DFT results

LAK + Landauer transport predicts that solute Ti at the Σ11 (113) [1-10] symmetric tilt boundary of a bcc Mo bicrystal (taking the place of molybdenum atoms, 1.01 solute atoms per square nanometre) (remark: the same calculation in r2SCAN missed its lab check on pure metals' clean boundaries; may not be converged) has an added area-specific resistance vs. the undoped boundary of -0.002 fΩ m², an area-normalized resistance of 0.908 fΩ m², a mean electron reflectivity of 51.6 % and a Landauer conductance per unit area of 0.5686 ×10¹⁵ S/m².

r2SCAN + Landauer transport gives N at the (221)[1-10] Σ9 STGB of fcc Cu (interstitial, 1.3 solute atoms/nm²) (remark: this method missed its lab check on pure metals' clean boundaries; may not be converged) an added area-specific resistance vs. the undoped boundary of 0.154 fΩ m², an area-normalized resistance of 0.402 fΩ m², a mean electron reflectivity of 31.4 % and a Landauer conductance per unit area of 0.7810 ×10¹⁵ S/m².

PBEsol + Landauer transport predicts that Ag at a (10-12)[1-210] STGB in hcp Ru (taking the place of ruthenium atoms, 1.46 solute atoms per square nanometre) (remark: the same calculation in r2SCAN missed its lab check on pure metals' clean boundaries; may not be converged) has an added area-specific resistance vs. the undoped boundary of 0.007 fΩ m², an area-normalized resistance of 0.551 fΩ m², a mean electron reflectivity of 48.9 % and a Landauer conductance per unit area of 0.8864 ×10¹⁵ S/m².